Relaxed structures from a DFT study of these cases, among others:
- a bilayer of GaSe-type GaInS2 (S-Ga-In-S from the bottom) on PtSe2 in AbC AccA stacking; sites lettered from the bottom, anions in capitals, strained to a common lattice
- a bilayer of GaSe-type GaInS2 (S-Ga-In-S from the bottom) on PtSe2 in AbC BaaB stacking; sites lettered from the bottom, anions in capitals, strained to a common lattice
- a bilayer of GaSe-type GaInS2 (S-Ga-In-S from the bottom) on PtSe2 midway between AbC AccA and AbC BaaB stacking; sites lettered from the bottom, anions in capitals, strained to a common lattice
- a bilayer of GaSe-type GaInS2 (S-Ga-In-S from the bottom) on PtSe2 in AbC CbbC stacking; sites lettered from the bottom, anions in capitals, strained to a common lattice
- a bilayer of GaSe-type GaInS2 (S-Ga-In-S from the bottom) on PtSe2 sliding from AbC AccA to AbC BaaB stacking; sites lettered from the bottom, anions in capitals, strained to a common lattice
- a bilayer of GaSe-type GaInS2 (S-Ga-In-S from the bottom) on PtSe2 with its upper layer shifted 1/6 of the cell's long diagonal from AbC CbbC stacking; sites lettered from the bottom, anions in capitals, strained to a common lattice
- a bilayer of GaSe-type GaInS2 (S-Ga-In-S from the bottom) on PtSe2 with its upper layer shifted 5/12 of the cell's long diagonal from AbC CbbC stacking; sites lettered from the bottom, anions in capitals, strained to a common lattice
- a bilayer of GaSe-type GaInS2 (S-Ga-In-S from the bottom) on PtSe2 with its upper layer shifted 7/12 of the cell's long diagonal from AbC CbbC stacking; sites lettered from the bottom, anions in capitals, strained to a common lattice

They can include metastable forms, forms that only their symmetry keeps from distorting, and reference structures, such as a clean host or a free molecule. Many lattices were held, and may come from another functional.

A free-standing sheet (1 Ga, 1 In, 1 Pt, 2 S and 2 Se atoms), relaxed in r2SCAN+rVV10:
7
Lattice="3.2026 -1.849 0 3.2026 1.849 0 0 0 25" pbc="T T F"
Se 0 0 6.775
Pt 2.135 0 8.096
Se 4.27 0 9.418
S 4.27 0 13.277
Ga 2.135 0 14.305
In 2.135 0 16.924
S 4.27 0 18.195

A free-standing sheet (1 Ga, 1 In, 1 Pt, 2 S and 2 Se atoms), relaxed in r2SCAN+rVV10 with the layers' lateral shift held:
7
Lattice="3.2026 -1.849 0 3.2026 1.849 0 0 0 25" pbc="T T F"
Se 0.001 0 6.946
Pt 2.137 0 8.267
Se 4.267 0 9.588
S 5.358 0 13.129
Ga 3.219 0 14.157
In 3.184 0 16.776
S 5.319 0 18.047

A free-standing sheet (1 Ga, 1 In, 1 Pt, 2 S and 2 Se atoms), relaxed in r2SCAN+rVV10:
7
Lattice="3.2026 -1.849 0 3.2026 1.849 0 0 0 25" pbc="T T F"
Se 0 0 7.158
Pt 2.135 0 8.482
Se 4.27 0 9.797
S 0 0 12.905
Ga 4.27 0 13.931
In 4.27 0 16.55
S 0 0 17.821

A free-standing sheet (1 Ga, 1 In, 1 Pt, 2 S and 2 Se atoms), relaxed in r2SCAN+rVV10 with the layers' lateral shift held:
7
Lattice="3.2026 -1.849 0 3.2026 1.849 0 0 0 25" pbc="T T F"
Se 0 0 7.126
Pt 2.133 0 8.45
Se 4.272 0 9.766
S 0.523 0 12.946
Ga 4.794 0 13.972
In 4.814 0 16.592
S 0.544 0 17.863

A free-standing sheet (1 Ga, 1 In, 1 Pt, 2 S and 2 Se atoms), relaxed in r2SCAN+rVV10 with the layers' lateral shift held:
7
Lattice="3.2026 -1.849 0 3.2026 1.849 0 0 0 25" pbc="T T F"
Se 0 0 7.095
Pt 2.134 0 8.417
Se 4.271 0 9.736
S 1.066 0 12.975
Ga 5.334 0 14.002
In 5.341 0 16.621
S 1.07 0 17.892

A free-standing sheet (1 Ga, 1 In, 1 Pt, 2 S and 2 Se atoms), relaxed in r2SCAN+rVV10 with the layers' lateral shift held:
7
Lattice="3.2026 -1.849 0 3.2026 1.849 0 0 0 25" pbc="T T F"
Se 0.001 0 7.127
Pt 2.135 0 8.449
Se 4.269 0 9.768
S 1.61 0 12.945
Ga 5.876 0 13.972
In 5.865 0 16.591
S 1.595 0 17.863

A free-standing sheet (1 Ga, 1 In, 1 Pt, 2 S and 2 Se atoms), relaxed in r2SCAN+rVV10:
7
Lattice="3.2026 -1.849 0 3.2026 1.849 0 0 0 25" pbc="T T F"
Se 0 0 7.157
Pt 2.135 0 8.48
Se 4.27 0 9.798
S 2.135 0 12.905
Ga 0 0 13.932
In 0 0 16.551
S 2.135 0 17.822

A free-standing sheet (1 Ga, 1 In, 1 Pt, 2 S and 2 Se atoms), relaxed in r2SCAN+rVV10 with the layers' lateral shift held:
7
Lattice="3.2026 -1.849 0 3.2026 1.849 0 0 0 25" pbc="T T F"
Se 6.404 0 6.948
Pt 2.134 0 8.269
Se 4.273 0 9.59
S 3.183 0 13.128
Ga 1.053 0 14.155
In 1.085 0 16.774
S 3.22 0 18.046

A free-standing sheet (1 Ga, 1 In, 1 Pt, 2 S and 2 Se atoms), relaxed in rev-vdW-DF2:
7
Lattice="3.2243 -1.8616 0 3.2243 1.8616 0 0 0 25" pbc="T T F"
Se 0 0 6.805
Pt 2.15 0 8.13
Se 4.299 0 9.456
S 4.299 0 13.213
Ga 2.15 0 14.261
In 2.15 0 16.895
S 4.299 0 18.18

A free-standing sheet (1 Ga, 1 In, 1 Pt, 2 S and 2 Se atoms), relaxed in rev-vdW-DF2 with the layers' lateral shift held:
7
Lattice="3.2243 -1.8616 0 3.2243 1.8616 0 0 0 25" pbc="T T F"
Se 0.001 0 6.966
Pt 2.152 0 8.292
Se 4.296 0 9.616
S 5.397 0 13.072
Ga 3.242 0 14.12
In 3.204 0 16.754
S 5.354 0 18.039

A free-standing sheet (1 Ga, 1 In, 1 Pt, 2 S and 2 Se atoms), relaxed in rev-vdW-DF2:
7
Lattice="3.2243 -1.8616 0 3.2243 1.8616 0 0 0 25" pbc="T T F"
Se 0 0 7.195
Pt 2.15 0 8.525
Se 4.299 0 9.843
S 0 0 12.833
Ga 4.299 0 13.88
In 4.299 0 16.515
S 0 0 17.8

A free-standing sheet (1 Ga, 1 In, 1 Pt, 2 S and 2 Se atoms), relaxed in rev-vdW-DF2 with the layers' lateral shift held:
7
Lattice="3.2243 -1.8616 0 3.2243 1.8616 0 0 0 25" pbc="T T F"
Se 0 0 7.156
Pt 2.148 0 8.484
Se 4.301 0 9.804
S 0.525 0 12.88
Ga 4.824 0 13.927
In 4.849 0 16.562
S 0.55 0 17.848

A free-standing sheet (1 Ga, 1 In, 1 Pt, 2 S and 2 Se atoms), relaxed in rev-vdW-DF2 with the layers' lateral shift held:
7
Lattice="3.2243 -1.8616 0 3.2243 1.8616 0 0 0 25" pbc="T T F"
Se 0.001 0 7.122
Pt 2.148 0 8.45
Se 4.3 0 9.772
S 1.073 0 12.91
Ga 5.37 0 13.958
In 5.377 0 16.593
S 1.078 0 17.878

A free-standing sheet (1 Ga, 1 In, 1 Pt, 2 S and 2 Se atoms), relaxed in rev-vdW-DF2 with the layers' lateral shift held:
7
Lattice="3.2243 -1.8616 0 3.2243 1.8616 0 0 0 25" pbc="T T F"
Se 0.001 0 7.151
Pt 2.149 0 8.478
Se 4.298 0 9.801
S 1.622 0 12.883
Ga 5.916 0 13.931
In 5.904 0 16.566
S 1.605 0 17.852

A free-standing sheet (1 Ga, 1 In, 1 Pt, 2 S and 2 Se atoms), relaxed in rev-vdW-DF2:
7
Lattice="3.2243 -1.8616 0 3.2243 1.8616 0 0 0 25" pbc="T T F"
Se 0 0 7.185
Pt 2.15 0 8.512
Se 4.299 0 9.836
S 2.15 0 12.839
Ga 0 0 13.887
In 0 0 16.522
S 2.15 0 17.808

A free-standing sheet (1 Ga, 1 In, 1 Pt, 2 S and 2 Se atoms), relaxed in rev-vdW-DF2 with the layers' lateral shift held:
7
Lattice="3.2243 -1.8616 0 3.2243 1.8616 0 0 0 25" pbc="T T F"
Se 6.447 0 6.968
Pt 2.148 0 8.294
Se 4.302 0 9.619
S 3.202 0 13.07
Ga 1.06 0 14.118
In 1.093 0 16.752
S 3.243 0 18.038

A free-standing sheet (1 Ga, 1 In, 1 Pt, 2 S and 2 Se atoms), relaxed in optB86b-vdW:
7
Lattice="3.2187 -1.8583 0 3.2187 1.8583 0 0 0 25" pbc="T T F"
Se 0 0 6.807
Pt 2.146 0 8.134
Se 4.292 0 9.463
S 4.292 0 13.213
Ga 2.146 0 14.262
In 2.146 0 16.891
S 4.292 0 18.18

A free-standing sheet (1 Ga, 1 In, 1 Pt, 2 S and 2 Se atoms), relaxed in optB86b-vdW with the layers' lateral shift held:
7
Lattice="3.2187 -1.8583 0 3.2187 1.8583 0 0 0 25" pbc="T T F"
Se 0.001 0 6.965
Pt 2.148 0 8.294
Se 4.288 0 9.621
S 5.388 0 13.074
Ga 3.237 0 14.123
In 3.197 0 16.752
S 5.343 0 18.041

A free-standing sheet (1 Ga, 1 In, 1 Pt, 2 S and 2 Se atoms), relaxed in optB86b-vdW:
7
Lattice="3.2187 -1.8583 0 3.2187 1.8583 0 0 0 25" pbc="T T F"
Se 0 0 7.19
Pt 2.146 0 8.523
Se 4.292 0 9.843
S 0 0 12.839
Ga 4.292 0 13.886
In 4.292 0 16.516
S 0 0 17.805

A free-standing sheet (1 Ga, 1 In, 1 Pt, 2 S and 2 Se atoms), relaxed in optB86b-vdW with the layers' lateral shift held:
7
Lattice="3.2187 -1.8583 0 3.2187 1.8583 0 0 0 25" pbc="T T F"
Se 0 0 7.152
Pt 2.144 0 8.483
Se 4.294 0 9.805
S 0.524 0 12.885
Ga 4.816 0 13.933
In 4.841 0 16.563
S 0.549 0 17.852

A free-standing sheet (1 Ga, 1 In, 1 Pt, 2 S and 2 Se atoms), relaxed in optB86b-vdW with the layers' lateral shift held:
7
Lattice="3.2187 -1.8583 0 3.2187 1.8583 0 0 0 25" pbc="T T F"
Se 0.001 0 7.119
Pt 2.144 0 8.449
Se 4.292 0 9.773
S 1.071 0 12.915
Ga 5.36 0 13.964
In 5.367 0 16.594
S 1.076 0 17.882

A free-standing sheet (1 Ga, 1 In, 1 Pt, 2 S and 2 Se atoms), relaxed in optB86b-vdW with the layers' lateral shift held:
7
Lattice="3.2187 -1.8583 0 3.2187 1.8583 0 0 0 25" pbc="T T F"
Se 0.001 0 7.147
Pt 2.145 0 8.477
Se 4.291 0 9.802
S 1.619 0 12.888
Ga 5.906 0 13.937
In 5.894 0 16.567
S 1.602 0 17.856

A free-standing sheet (1 Ga, 1 In, 1 Pt, 2 S and 2 Se atoms), relaxed in optB86b-vdW:
7
Lattice="3.2187 -1.8583 0 3.2187 1.8583 0 0 0 25" pbc="T T F"
Se 0 0 7.181
Pt 2.146 0 8.511
Se 4.292 0 9.837
S 2.146 0 12.844
Ga 0 0 13.893
In 0 0 16.524
S 2.146 0 17.812

A free-standing sheet (1 Ga, 1 In, 1 Pt, 2 S and 2 Se atoms), relaxed in optB86b-vdW with the layers' lateral shift held:
7
Lattice="3.2187 -1.8583 0 3.2187 1.8583 0 0 0 25" pbc="T T F"
Se 6.436 0 6.968
Pt 2.144 0 8.296
Se 4.295 0 9.624
S 3.196 0 13.072
Ga 1.057 0 14.121
In 1.092 0 16.751
S 3.238 0 18.039

A free-standing sheet (1 Ga, 1 In, 1 Pt, 2 S and 2 Se atoms), relaxed in LDA:
7
Lattice="3.1778 -1.8347 0 3.1778 1.8347 0 0 0 25" pbc="T T F"
Se 0 0 6.891
Pt 2.119 0 8.192
Se 4.237 0 9.494
S 4.237 0 13.223
Ga 2.119 0 14.25
In 2.119 0 16.833
S 4.237 0 18.098

A free-standing sheet (1 Ga, 1 In, 1 Pt, 2 S and 2 Se atoms), relaxed in LDA with the layers' lateral shift held:
7
Lattice="3.1778 -1.8347 0 3.1778 1.8347 0 0 0 25" pbc="T T F"
Se 0.001 0 7.07
Pt 2.12 0 8.372
Se 4.235 0 9.673
S 5.314 0 13.069
Ga 3.192 0 14.096
In 3.162 0 16.679
S 5.28 0 17.944

A free-standing sheet (1 Ga, 1 In, 1 Pt, 2 S and 2 Se atoms), relaxed in LDA:
7
Lattice="3.1778 -1.8347 0 3.1778 1.8347 0 0 0 25" pbc="T T F"
Se 0 0 7.359
Pt 2.119 0 8.665
Se 4.237 0 9.959
S 0 0 12.787
Ga 4.237 0 13.813
In 4.237 0 16.397
S 0 0 17.662

A free-standing sheet (1 Ga, 1 In, 1 Pt, 2 S and 2 Se atoms), relaxed in LDA with the layers' lateral shift held:
7
Lattice="3.1778 -1.8347 0 3.1778 1.8347 0 0 0 25" pbc="T T F"
Se 0 0 7.307
Pt 2.116 0 8.613
Se 4.239 0 9.909
S 0.515 0 12.842
Ga 4.752 0 13.869
In 4.781 0 16.453
S 0.544 0 17.718

A free-standing sheet (1 Ga, 1 In, 1 Pt, 2 S and 2 Se atoms), relaxed in LDA with the layers' lateral shift held:
7
Lattice="3.1778 -1.8347 0 3.1778 1.8347 0 0 0 25" pbc="T T F"
Se 0.001 0 7.263
Pt 2.117 0 8.567
Se 4.238 0 9.866
S 1.056 0 12.88
Ga 5.29 0 13.908
In 5.301 0 16.492
S 1.064 0 17.757

A free-standing sheet (1 Ga, 1 In, 1 Pt, 2 S and 2 Se atoms), relaxed in LDA with the layers' lateral shift held:
7
Lattice="3.1778 -1.8347 0 3.1778 1.8347 0 0 0 25" pbc="T T F"
Se 0.001 0 7.299
Pt 2.118 0 8.603
Se 4.236 0 9.903
S 1.598 0 12.847
Ga 5.83 0 13.875
In 5.82 0 16.459
S 1.582 0 17.725

A free-standing sheet (1 Ga, 1 In, 1 Pt, 2 S and 2 Se atoms), relaxed in LDA:
7
Lattice="3.1778 -1.8347 0 3.1778 1.8347 0 0 0 25" pbc="T T F"
Se 0 0 7.336
Pt 2.119 0 8.64
Se 4.237 0 9.94
S 2.119 0 12.801
Ga 0 0 13.83
In 0 0 16.414
S 2.119 0 17.679

A free-standing sheet (1 Ga, 1 In, 1 Pt, 2 S and 2 Se atoms), relaxed in LDA with the layers' lateral shift held:
7
Lattice="3.1778 -1.8347 0 3.1778 1.8347 0 0 0 25" pbc="T T F"
Se 6.355 0 7.074
Pt 2.117 0 8.375
Se 4.239 0 9.677
S 3.161 0 13.066
Ga 1.048 0 14.093
In 1.073 0 16.676
S 3.192 0 17.941

A free-standing sheet (1 Ga, 1 In, 1 Pt, 2 S and 2 Se atoms), relaxed in r2SCAN+rVV10 with the layers' lateral shift held:
7
Lattice="3.2026 -1.849 0 3.2026 1.849 0 0 0 25" pbc="T T F"
Se 3.203 1.847 7.023
Pt 2.134 -0.002 8.345
Se 4.271 0.003 9.664
S 1.067 0.442 13.04
Ga 5.335 0.447 14.067
In 5.339 0.48 16.686
S 1.069 0.48 17.957
